First-principles data

Task: estimate the RPBE result for Al2AsSb (space group P-4m2).
Answer: electron band mass 0.15 m_e

Task: estimate the PBE+D3(BJ) result for Al1 N1 ((10-10) biaxial strain, ε = +0.5%).
Answer: electron band mass 0.31 m_e

Q: What does optB88-vdW give for rock salt SrS (space group Fm-3m, cubic) (+2.4% strain applied along the [111] axis)?
A: The electron band mass is 0.46 m_e.

Q: What does PBE+D4 give for Au2 S1 (space group Pn-3m, cubic) (under an applied pressure of 2 GPa)?
A: The electron band mass is 0.19 m_e.